First-principles data

crystal & symmetry & case & theory & remark & surface energy [J/m2] \\
\hline
Ir3RhAl4 & No. 139 & (1 0 0) facet, film 4.2 angstroms in thickness & r²SCAN+SOC & doubtful: it includes the strain energy of another functional's geometry & 2.31 \\
VPt4 & No. 87 & (1 1 0) facet, film 8.7 angstroms in thickness & r²SCAN & - & 2.27 \\
RbBaBr3 & No. 59 & (1 0 0) facet, film 4.9 angstroms in thickness & HSE12s & doubtful: it includes the strain energy of another functional's geometry & 0.18 \\
Rb2NbO3F & I4mm & (100) surface, 10.0 Å film & GAM & doubtful: it includes the strain energy of another functional's geometry & 0.48 \\
MoCo3 & No. 59 & (0 0 1) facet, film 8.8 angstroms in thickness & SevenNet-0 (machine-learned potential) & - & 2.54 \\
Ti6IrCo & I4/mmm & (100) surface, 6.4 Å film & GGA-PBEsol & - & 2.07 \\
Fe3Pt & No. 139 & (1 0 0) facet, film 3.7 angstroms in thickness & MEAM (force field) & - & 2.60 \\
ordered Ta0.5Nb0.5W3 & No. 44 & (0 1 0) facet, film 9.0 angstroms in thickness & SevenNet-l3i5 (machine-learned potential) & - & 2.98 \\
Cd2OSe & Cmc21 & (100) surface, 5.6 Å film & MACE-MPA-0 (machine-learned potential) & - & 0.53 \\
Zr2Sn & No. 140 & (1 0 1) facet, film 8.7 angstroms in thickness & optB88-vdW & doubtful: it includes the strain energy of another functional's geometry & 1.57 \\
SrCa2Cu9 & No. 12 & (1 0 0) facet, film 8.4 angstroms in thickness & GGA-PBEsol & - & 1.04 \\
Ag2SnSe3 & No. 36 & (0 1 0) facet, film 7.3 angstroms in thickness & LDA & doubtful: it includes the strain energy of another functional's geometry & 0.23 \\